PBEsol gives Rh₄As₄SeS₃ [Cm, no. 8] a S-wave velocity of the polycrystalline material of 3.367 km s⁻¹ and a Debye temperature from elastic constants of 435.7 K.

PBEsol gives Cs2Ag2TiTe4 [C222] a S-wave velocity of the polycrystalline material of 1.472 km s⁻¹ and a Debye temperature from elastic constants of 150.2 K.

PBEsol gives TaTiCN [P-6m2] a S-wave velocity of the polycrystalline material of 3.446 km s⁻¹ and a Debye temperature from elastic constants of 524.0 K.

PET-MAD-S 1.6 (machine-learned potential) gives Ba₂Ca₄Sr₃Mg₃ [C2/m, no. 12] a S-wave velocity of the polycrystalline material of 1.853 km s⁻¹ and a Debye temperature from elastic constants of 173.7 K.

PBEsol gives InAl₂BSb₄ [Amm2, no. 38] a S-wave velocity of the polycrystalline material of 2.403 km s⁻¹ and a Debye temperature from elastic constants of 264.1 K.

r²SCAN predicts that Ba₂AgMg [Amm2, no. 38] has a S-wave velocity of the polycrystalline material of 1.290 km s⁻¹ and a Debye temperature from elastic constants of 125.1 K.

PBEsol predicts that SrLaNi₂N₂ [P4̄m2, no. 115] has a S-wave velocity of the polycrystalline material of 2.773 km s⁻¹ and a Debye temperature from elastic constants of 365.7 K.

r²SCAN gives Sn₂PbGe₃Te₆ [P1, no. 1] a S-wave velocity of the polycrystalline material of 1.712 km s⁻¹ and a Debye temperature from elastic constants of 179.4 K.

PET-OMat-S (machine-learned potential) predicts that CuHg₂GaTe₂S₂ [P1, no. 1] has a S-wave velocity of the polycrystalline material of 1.730 km s⁻¹ and a Debye temperature from elastic constants of 191.9 K.

HSE06 predicts that Ir4Sb3AsTe4 [Cm] has a S-wave velocity of the polycrystalline material of 2.784 km s⁻¹ and a Debye temperature from elastic constants of 327.4 K.

PBEsol gives Mg₄Zn₂Te₃S₃ [P1, no. 1] a S-wave velocity of the polycrystalline material of 2.156 km s⁻¹ and a Debye temperature from elastic constants of 243.8 K.

r²SCAN gives HfTi₂C [Cmmm, no. 65] a S-wave velocity of the polycrystalline material of 3.158 km s⁻¹ and a Debye temperature from elastic constants of 418.7 K.